DFT results

r2SCAN, of the electrons alone, at long wavelengths run on Sr2PbBi2Si3O12 (P-1) finished: birefringence δ = 0.054, index of refraction = 1.920
r2SCAN+rVV10 run on SnCl4 (P21/c), (011) surface finished: surface energy per unit area = 0.10 J/m²
r2SCAN+rVV10 run on ordered In0.75Ga0.25N (P6_3mc) finished: formation energy per atom = -0.27 eV per atom
r2SCAN+rVV10 run on CsAgHfTe3 (P2_1/m) finished: formation energy per atom = -0.93 eV per atom
r2SCAN+rVV10 run on K3Na2In4I9 (Immm) finished: formation energy per atom = -1.10 eV per atom
r²SCAN run on BaCu4Al (Cmmm) finished: total magnetic moment per atom = 0.00 Bohr magnetons per atom
HSE06 run on CaB2O4 (P6_3) finished: calculated min. direct gap = 7.84 eV
r2SCAN+rVV10 run on PbSeO3 (P21/m), (012) surface finished: surface energy per unit area = 0.40 J/m²